At the level of a mean-field microkinetic model on optB88-vdW//rev-vdW-DF2 (worse than guessing on published processes), the thermal ALD cycle IrF6 / purge / B2H6 / purge for Ir on Ir(100) (doses: 10 Pa for 2 s then 100 Pa for 10 s, with 5 s purges) (remark: this model missed its lab check; saturation is unsure, as dense layers rebuild the surface; no growth of Ir, with solid IrB favoured; that may be false, as this functional puts deposition too far uphill) shows a net growth per cycle of iridium at a deposition temperature of 100 °C of 0.00 atoms/nm².